Task: estimate the WC result for hexagonal intermetallic BaCu (P6_3/mmc, #194).
Answer: density of states within about 0.4 eV of the Fermi level 0.771 states/eV per atom

Q: What does DFT (PBEsol) give for SrRuO3 (I4/mcm) (-1% biaxial strain in the (110) plane) (remark: without LO-TO splitting)?
A: The highest zone-center phonon frequency is 704 cm⁻¹.

Q: What does HSE06 hybrid DFT give for CaCuC2 (Amm2)?
A: The volume is 13.3 Å³ per atom.

Task: estimate the DFT (PBEsol) result for trigonal hafnium niobium vanadium nitride Hf2Nb2VN5 (P3m1, #156).
Answer: resistivity at 300 K 30.5 μΩ cm

Q: What does HSE06 hybrid DFT give for Al5P3Sb2 (Imm2)?
A: The calculated smallest direct gap is 0.927 eV.

Q: What does DFT (PBEsol) give for Al5As3Sb2 (Imm2) (+3% biaxial strain in the (001) plane)?
A: The lowest optical phonon at the zone centre (negative if imaginary) is 58.16 cm⁻¹, the mean lattice thermal conductivity at 300 K is 24.48 W/(m K) and the mean lattice thermal conductivity at 300 K with a single isotope of each element is 24.75 W/(m K).

Task: estimate the DFT (PBEsol) result for tetragonal Rb2KTeH (P4/mmm, #123) (+2% uniaxial strain along [100]).
Answer: energy relative to the unstrained cell 1.277 meV/atom and uniaxial stress, positive in tension 0.617 GPa

Q: What does mBJ give for Rb3TeF (Pm-3m) (+3% biaxial strain in the (001) plane, other dimensions held)?
A: The calculated smallest direct gap is 3.690 eV.

Task: estimate the RS-DDH result for tetragonal Al6P5As (P-4m2, #115).
Answer: calculated smallest direct gap 2.192 eV

Q: What does HISS give for cubic intermetallic NiPt (Pm-3m, #221)?
A: The volume is 12.7 Å³ per atom.

Q: What does r2SCAN+D3(BJ) give for monoclinic ordered Sr0.5Ca0.5O2 (C2/m, #12)?
A: The static dielectric constant is 11.4.

Task: estimate the r2SCAN meta-GGA result for tetragonal CaCdSi2N4 (I-4, #82) (on the lattice of CaZnSi2N4).
Answer: static dielectric constant 10.5

Task: estimate the PBEsol+SOC result for trigonal Sn2SiGe3 (P3m1, #156).
Answer: density of states within about 0.2 eV of the Fermi level 0.060 states/eV per atom

Q: What does PBEsol+SOC give for tetragonal magnesium palladium arsenide MgPd5As (P4/mmm, #123)?
A: The density of states within about 0.2 eV of the Fermi level is 0.388 states/eV per atom.

Q: What does DFT (PBEsol) give for rhombohedral ordered Ge0.375Si0.625 (R3m, #160) (-0.8% uniaxial strain along [0001])?
A: The lowest optical phonon at the zone centre (negative if imaginary) is 57.81 cm⁻¹.

Task: estimate the r2SCAN meta-GGA result for hexagonal cesium lutetium oxide CsLuO2 (P6_3/mmc, #194) (on the lattice of RbLuO2) (remark: without LO-TO splitting).
Answer: highest zone-center phonon frequency 527 cm⁻¹